RuRh2Pt (I4/mmm, no. 139), (100) facet, 5.7 Å film by optB86b-vdW (remark: doubtful: it includes the strain energy of another functional's geometry) → E_surf 2.89 J m-2
CaPd2GaGe (P4/nmm), (100) surface, 4.2 Å film by r2SCAN+rVV10+SOC (remark: doubtful: it includes the strain energy of another functional's geometry) → E_surf 1.20 J m-2
Sc5Ag4Al (P4/mmm), (110) surface, 9.6 Å film by r²SCAN → E_surf 1.29 J m-2
Nb5WMn4 (P4/mmm, no. 123), (110) facet, 4.3 Å film by HSE06 (remark: doubtful: it includes the strain energy of another functional's geometry) → E_surf 3.15 J m-2
ordered Mg0.25Cd0.75Se0.75Te0.25 (P3m1, no. 156), (11-20) facet, 10.9 Å film by MACE-MPA-0 (machine-learned potential) → E_surf 0.23 J m-2
SrTaIr (P4/nmm), (100) surface, 11.3 Å film by PET-MAD-S 1.6 (machine-learned potential) → E_surf 1.53 J m-2
Sr2AgAl (P2_1/m, no. 11), (010) facet, 4.7 Å film by LDA → E_surf 0.83 J m-2
LiNi2Si (Fm-3m, no. 225), (110) facet, 9.7 Å film by mBEEF (remark: doubtful: it includes the strain energy of another functional's geometry) → E_surf 1.46 J m-2
InGaP2 (P3m1), (11-20) surface, 4.0 Å film by PET-OMat-S (machine-learned potential) → E_surf 0.45 J m-2
In2Se (Cmcm, no. 63), (001) facet, 9.0 Å film by PBEsol → E_surf 0.32 J m-2
TlNO2 (P3_121, no. 152), (10-10) facet, 6.4 Å film by PBEsol → E_surf 0.11 J m-2
KScSe2 (P-3m1, no. 164), (11-20) facet, 13.7 Å film by PBEsol → E_surf 0.54 J m-2
CoNi3Cu2 (Pmn2_1, no. 31), (100) facet, 7.4 Å film by HSE03 (remark: doubtful: it includes the strain energy of another functional's geometry) → E_surf 1.76 J m-2
HgTl (Pm-3m, no. 221), (110) facet, 13.3 Å film by PBEsol → E_surf 0.30 J m-2
Ti4N3 (I4/mmm, no. 139), (100) facet, 8.4 Å film by PET-MAD-S 1.6 (machine-learned potential) → E_surf 1.87 J m-2
YNbSi (I4/mmm, no. 139), (100) facet, 7.9 Å film by r2SCAN+SOC (remark: doubtful: it includes the strain energy of another functional's geometry) → E_surf 1.87 J m-2